Computed values

Ir4MnSc (space group F-43m) by r2SCAN+rVV10 (remark: not the ground state) → DOS within ~0.2 eV of EF 0.838 states/eV per atom, spin polarization near EF -16.99 %, highest spin magnetic moment among all atomic sites 4.269 Bohr magnetons
Al3In2N4P (space group I-4m2) by HSE06 → DOS within ~0.2 eV of EF 0.026 states/eV per atom
Co3PdGeSi3 (space group R3), at 20 GPa by MS-B86bl → DOS within ~0.2 eV of EF 0.402 states/eV per atom
Ag3Ni (space group P4/nmm) by MS2 → DOS within ~0.2 eV of EF 0.432 states/eV per atom, spin polarization near EF -26.23 %, highest spin magnetic moment among all atomic sites 0.595 Bohr magnetons
Mo3Sb (space group Pm-3n), +3% biaxial strain in the (001) plane by MS-B86bl → DOS within ~0.2 eV of EF 0.723 states/eV per atom
Ba3Ga2Ge2 (space group Immm), +2.4% biaxial strain in the (001) plane, other dimensions held by r2SCAN → DOS within ~0.2 eV of EF 0.315 states/eV per atom, average in-plane normal stress (+ tensile, − compressive) 2.031 GPa
SnMgSe2 (space group P-6m2) by WC → DOS within ~0.2 eV of EF 0.049 states/eV per atom
SnCuNiPd (space group Pmmm), +3.6% shear strain between [001] and [010] by optB86b-vdW → DOS within ~0.2 eV of EF 0.441 states/eV per atom, Fermi-surface average of vF 5.786 10⁵ m/s, energy difference ΔE with respect to the unstrained lattice 2.980 meV atom⁻¹, shear stress σs 1.971 GPa
Pd7Sb (space group Fm-3m) by LDA (VWN) → DOS within ~0.2 eV of EF 1.228 states/eV per atom
ordered Sn0.25Ge0.75 (space group P-4m2) by PBEsol → DOS within ~0.2 eV of EF 0.059 states/eV per atom
W2SnSe4Te2 (space group P3m1) by HSE06 → DOS within ~0.2 eV of EF 0.179 states/eV per atom
Ti5C4 (space group I4/m) by r2SCAN → DOS within ~0.2 eV of EF 0.285 states/eV per atom
Bi2Cd2Sr (space group P-3m1) by r2SCAN → DOS within ~0.2 eV of EF 0.048 states/eV per atom, G_Hill 15.65 GPa, isotropic Young's modulus in the Voigt–Reuss–Hill (VRH) scheme 41.18 GPa, elastic stiffness c11 69.00 GPa, elastic stiffness c12 27.25 GPa, elastic stiffness c13 21.55 GPa
Ru2YAsP (space group I4mm) by WC → DOS within ~0.2 eV of EF 0.389 states/eV per atom
CoVAl (space group I4mm) by PBEsol+SOC → DOS within ~0.2 eV of EF 0.960 states/eV per atom
FeHf3 (space group Cmcm), +3% biaxial strain in the (001) plane, other dimensions held by r2SCAN → DOS within ~0.2 eV of EF 1.098 states/eV per atom, energy difference ΔE with respect to the unstrained lattice 27.71 meV atom⁻¹, average in-plane normal stress (+ tensile, − compressive) 7.479 GPa
SnCuAu2 (space group Fm-3m), at 4 GPa by LAK → DOS within ~0.2 eV of EF 0.266 states/eV per atom, Fermi-surface average of vF 9.545 10⁵ m/s
Co2TiSi6 (space group P-3m1) by PBEsol → DOS within ~0.2 eV of EF 0.354 states/eV per atom
CoY (space group Cmcm), -2% uniaxial strain along [100] by LDA → DOS within ~0.2 eV of EF 1.023 states/eV per atom, Fermi-surface average of vF 1.713 10⁵ m/s
Al3Mo2Cu (space group P4/mmm), +2% biaxial strain in the (001) plane by r2SCAN+D3(BJ)-ATM → DOS within ~0.2 eV of EF 0.522 states/eV per atom, energy difference ΔE with respect to the unstrained lattice 9.673 meV atom⁻¹, average in-plane normal stress (+ tensile, − compressive) 5.078 GPa
IrGdCa2 (space group Cmcm) by HSE03 → DOS within ~0.2 eV of EF 0.518 states/eV per atom, spin polarization near EF 14.44 %, highest spin magnetic moment among all atomic sites 7.070 Bohr magnetons
Ni4PtPd2Mn (space group P4/mmm) by r2SCAN → DOS within ~0.2 eV of EF 0.995 states/eV per atom, spin polarization near EF -66.04 %, highest spin magnetic moment among all atomic sites 3.959 Bohr magnetons, M_orb for the most magnetic atomic species 0.008 Bohr magnetons
CrV2C2 (space group Cmc2_1) by r2SCAN → DOS within ~0.2 eV of EF 0.643 states/eV per atom
Pt3Mo (space group R-3m) by HISS → DOS within ~0.2 eV of EF 0.542 states/eV per atom, Fermi-surface average of vF 7.620 10⁵ m/s, G_Hill 73.51 GPa, isotropic Young's modulus in the Voigt–Reuss–Hill (VRH) scheme 203.4 GPa, elastic stiffness c11 423.8 GPa, elastic stiffness c12 313.9 GPa